DFT results

Within PBEsol on HSE06 geometries, the Be-Fe pair (Be_Ga–Fe_Ga) in wurtzite gallium nitride (charge 0, spin 3, about C1 symmetry, nucleus: Ga with 4 N at 1.93 to 1.95 Å, 5.52 Å from the atom with the most spin) (remark: a state with opposed spins is lower; not HSE06's ground state; not a gapped ground state in this method; the isotropic part lacks core polarization) is found to have a Fermi contact term for ⁶⁹Ga of -12.4 MHz and an axial hyperfine coupling constant b of ⁶⁹Ga (with A∥ = a + 2b) of 0.37 MHz.